First-principles data

An O atom (bonded to 3 In and 1 Zn; 3.29 Å from the defect) at an O vacancy holding one H (charge +1; as H on metal; the missing O was bonded to 3 In; nearest metals In at 2.1 Å, In at 2.2 Å, In at 2.2 Å, In at 3.0 Å and In at 3.5 Å) in amorphous indium gallium zinc oxide with an atomic ratio of In:Ga:Zn = 4:1:1 was studied in HSE06 on r²SCAN geometries (remark: such values missed their lab check; a learned potential made the glass), where its ¹⁷O quadrupole coupling C_Q (eQV_zz/h) equals -3.00 MHz.

the reaction Rh(cod)(Cp)* → Rh(cyclo[CCHCHCHCH])(cod)* + H* on Rh(111) precovered with 7.6 O per nm² (1.57 nm² cell, cod: 1,5-cyclooctadiene) was studied in RPBE//rev-vdW-DF2 (remark: the layer has a lower arrangement that the search missed; the layer rearranges into a higher form than its reference, and a lower one may exist; the search may have missed a lower arrangement of the layer), where its change in transition-state energy from the clean surface, with both energies relative to the gas equals 0.27 eV.

Within HSE06//r²SCAN+rVV10, AlN(10-10):F,H (one F per top Al, one H per top N) with 4.3 N nm⁻² each swapped for 3 F (0.93 nm² cell) (remark: a rebuilt layer, which a real surface needn't reach) is found to have a change in the vacuum level from the unmodified surface, with potentials aligned deep in the slab of 0.27 eV.

Substitutional Li on the In site (LiIn) in monoclinic ordered In0.125Al0.875N (space group Cm) (an ordered alloy) was studied in HSE (remark: a further charge may be stable), where its lowest stable charge state equals -2 e.

Within HSE, an O vacancy in amorphous Ga-Sn oxide (Ga:Sn = 1:1) (Fermi level at the conduction band minimum, against ½O2) (remark: a learned potential made the glass; not checked against measurements; some of its traps are shallow in r2SCAN, and may ionise in a larger cell; at some sites another trap is over 1 eV lower) is found to have a σ(E_f) over sites, q = 0 of 0.57 eV.

Within rev-vdW-DF2//r²SCAN+rVV10, the removal of one surface atom as GaCl3(g) on GaN(10-10) surface carrying 4.1 adsorbed chlorine atoms per nm², with no adsorbates beforehand (0.99 nm² cell) (remark: not checked against measurements; an upper bound) is found to have a removal energy at the easiest site found, with any ligands taken from the surface of 5.47 eV.

An O atom (neighbours Ga at 1.86 Å (which has 5 O), Ga at 1.86 Å (3 O); 3.15 Å from the defect) at an O vacancy (charge 0; the missing O was bonded to 3 Ga; nearest metals Ga at 1.5 Å, Ga at 1.7 Å, Ga at 2.5 Å, Ga at 3.3 Å and Ga at 3.5 Å) in amorphous indium gallium zinc oxide with an atomic ratio of In:Ga:Zn = 1:4:1 was studied in LAK ΔSCF on r²SCAN geometries (remark: not checked against measurements; a learned potential made the glass), where its XPS chemical shift ΔEb of the O 1s level relative to its mean in the defect-free film equals -0.59 eV.

Within r²SCAN on r²SCAN+rVV10 geometries, a free-standing (101) film of 6 cation layers cut from tetragonal (P42/nmc) HfO2 (indexed on a 3.6 × 3.6 × 5.2 Å cell, with 2 H2O taken up on each face, doped with 1 Ti for Hf per 45 Å² cell, dopants in the second cation layer at the face with the lower vacuum level before doping) (remark: not checked against measurements; the doped film is only metastable; sensitive to the arrangement of H) is found to have a change with doping in E_vac(high) − E_vac(low), with high and low denoting the faces as ranked before doping of 0.48 eV.

The band of the antisymmetric C-H stretch of CH3 bonded to C (2 modes per cell) at the reacting site after the step N-H* + Si(nPr)(OMe)3 → N-Si(nPr)(OMe)2* + MeOH on β-Si3N4(0001) with 6.0 NH2 and 6.0 NH per nm² (1.5 nm² cell) was studied in GGA-PBEsol (remark: not checked against measurements; the product may have lower forms), where its per-cell infrared absorption intensity for light polarized normal to the surface equals 27 km/mol.

Within r²SCAN+rVV10//rev-vdW-DF2, Si2H6* → SiH3SiH2* + H* on Ir(111) with 2.5 Me-amd per nm² (1.61 nm² cell, Me-amd: N,N'-dimethylacetamidinate) (remark: the same calculation in rev-vdW-DF2 missed its lab check on clean surfaces' barriers; it may split as it lands; the saddle is mainly another motion than the bond's breaking; further bonds break past the saddle) is found to have an energy barrier for the surface reaction from the adsorbed initial state of 0.18 eV.

the gas-phase dissociative electron attachment e⁻ + Zr(NMe2)3(OSiH3) → Zr(NMe2)3 + SiH3O⁻ was studied in r²SCAN-D4//ωB97X-D3(BJ) (remark: not checked against measurements), where its 0 K thermochemical threshold energy equals 2.55 eV.

A Ga atom (neighbours O at 1.87, 1.91, 1.93, 1.93 and 2.07 Å; nearest metal Ga at 2.99 Å; 5.38 Å from the defect) at an O vacancy holding one H (charge 0; as H on metal; the missing O was bonded to 2 Ga and 1 Zn; nearest metals Zn at 1.7 Å, Ga at 1.8 Å, Ga at 2.2 Å, Zn at 3.8 Å and Zn at 3.8 Å) in amorphous gallium zinc oxide with an atomic Ga:Zn ratio of 2:1 was studied in LAK on r²SCAN geometries (remark: a learned potential made the glass; the structure isn't a minimum in HSE06; it may ionize in a larger cell; this form is never the stable one in HSE06), where its site-projected s spin magnetisation (PAW sphere) equals 0.006 electrons, its p spin population ρp inside the atom's PAW sphere equals 0.003 electrons and its net spin of d character in the atom's projector augmented-wave sphere equals 0.001 electrons.

Within RPBE//rev-vdW-DF2, Al(Me-amd) adsorbed on Cu(111) (Me-amd: N,N'-dimethylacetamidinate) (remark: the same calculation in rev-vdW-DF2 missed its lab check) is found to have an E_f (vs. Al(s), CH4(g), NH3(g), H2(g)) of 4.10 eV.

The reaction CCTBA → CO* + C11H10Co2O5* (dissociative adsorption) on bare Ta(110) (1.23 nm² cell) was studied in r²SCAN+rVV10, where its Bader net atomic charge on the reacting Ta atom, transition state equals 0.75 e, its Bader net atomic charge on the reacting Co atom, transition state equals 0.39 e and its Bader net atomic charge on the reacting C atom, transition state equals -0.78 e.

Within HSE06 ΔSCF on r²SCAN+rVV10 geometries, an F atom (in C4F5; bonded to C, and to Hf of the surface) of reacted hexafluorobutadiene (split into C4F5 (on Hf and O) and F (on Hf)) on fluorinated m-HfO2(001) with 7.6 bridging F/nm² (coverage 0.95 per nm²) (remark: not checked against measurements; one of several forms of this termination; the surface is metastable, as it has a lower form; other products may be lower) is found to have a F 1s CLS relative to the F atom bonded to C in gas-phase C4F6, d(F–C) 1.35 Å of -0.24 eV.

The reaction Nb-O + H2S → Nb-SH + H-O of one molecule with one Nb-O bond in Nb2O5 (amorphous) (mean over 3 typical bonds) was studied in rev-vdW-DF2 on r²SCAN+rVV10 geometries (remark: the same calculation in r2SCAN+rVV10 missed its lab check on reaction energies; a learned potential made the glass; the search is unsure in glasses with a metal; many such bonds gave no path; at some sites the attacked bond doesn't fully break), where its ΔEr with respect to the isolated gas molecule and the empty glass host (exothermic if < 0) equals 0.55 eV.